DFT results

Ba2SrPbHf4O12 (I4/mmm); vdW-DF-C09 (remark: doubtful: it includes the strain energy of another functional's geometry); ΔH_mix relative to BaSrHf2O6 (P4/mmm) and BaPbHf2O6 (P4/mmm) -0.211 meV per atom